{"formula": "the reaction AlH3(N(CH3)3)* → AlH3* + N(CH3)3* on Ru(0001) precovered with 2.5 acac per nm²", "case": "1.59 nm² cell, acac: acetylacetonate", "xc": "harmonic transition-state theory on r2SCAN+rVV10//rev-vdW-DF2", "remark": "the same calculation in rev-vdW-DF2 missed its lab check on clean surfaces' barriers; the barrier may be too high, as the path starts above the reactants' lowest state; only an estimate, as no saddle converged; may be too fast, as any rise to the separated fragments isn't counted", "log10 of the forward rate constant in s⁻¹ at 200 °C": -10.5, "log10 of the forward rate constant in s⁻¹ at 300 °C": -6.2, "log10 of the forward rate constant in s⁻¹ at 400 °C": -3.2, "log10(reaction probability per collision from the gas) at 300 °C, site blocking by the layer ignored": 0.0}
{"formula": "reaction Ir(C2H4)(Cp)* → Ir(C2H4)* + (Cp)* on Ir(111)", "xc": "harmonic transition-state theory on RPBE//rev-vdW-DF2", "remark": "an adsorbate's ring lies on the surface, and has nearly left its metal", "log10 of the forward rate constant in s⁻¹ at 200 °C": 9.8, "log10 of the forward rate constant in s⁻¹ at 300 °C": 10.4, "log10 of the forward rate constant in s⁻¹ at 400 °C": 10.8}